First-principles data

[PBE] δ′-NbN: lattice constant a = 2.982 Å, lattice constant c = 5.567 Å, density = 8.282 g/cm³, mean distance to the nearest neighbour = 2.214 Å, shortest distance between two atoms = 2.214 Å; vs observed: a = 2.968, c = 5.535 Å (δ (NbN II), hexagonal, X-ray powder diffraction); NbN (cubic, Fm-3m): density 8.36 g/cm³ (theoretical (X-ray) density)
[r2SCAN] TiRuSi(001) [Pnma, orthorhombic], t_film = 3.6 Å: density of states within about 0.2 eV of the Fermi level = 0.909 states/eV per atom
[PW91] GeSi2O6 [C2]: calculated band gap = 4.7 eV
[LDA] tetragonal NaTaO3: calculated widest gap near the Fermi level = 2.245 eV, calculated gap between filled and empty levels = 2.245 eV; vs observed: NaTaO3 (orthorhombic, Pnma): band gap 4.1 eV (direct)